Simulation summary

Ag₂CdPbTe₄ (I4̄2m, no. 121) by HSE → volume 34.9 Å³ per atom
LaAgSb (P6₃/mmc, no. 194) by GGA-PBEsol → bulk modulus 69 GPa
KNaMg₂Bi₂ (P4mm, no. 99) by r2SCAN+SOC → volume 31.6 Å³ per atom
Pb₂Sn₂MgTe₅ (R3m, no. 160) by GGA-PBEsol → shear modulus (Hill average) 25.20 GPa, Young's modulus (Hill average) 64.06 GPa, Poisson's ratio (Hill average) 0.271, longitudinal speed of sound in a polycrystal 3.379 km/s, transverse speed of sound in a polycrystal 1.893 km/s